Crystal & System & Method & Remark & ΔE$_{B}$(In 1s, initial state) with respect to the pristine-film In average [eV] & Defect-induced initial-state shift in the In 1s binding energy of the same atom [eV] \\
\hline
amorphous InGaZnO4 & In atom (bonded to 4 O; to 5 O without the defect; 2.75 Å from the defect) at an O vacancy (charge +2; the missing O was bonded to 2 In, 1 Ga and 1 Zn; nearest metals Zn at 2.5 Å, In at 2.5 Å, Ga at 2.7 Å, In at 2.8 Å and Zn at 3.1 Å) & r2SCAN meta-GGA & not checked against measurements; a learned potential made the glass; without the cell's charged background, about 0.2 eV higher per unit of positive charge; with the core hole its sign may differ & -0.22 & 0.01 \\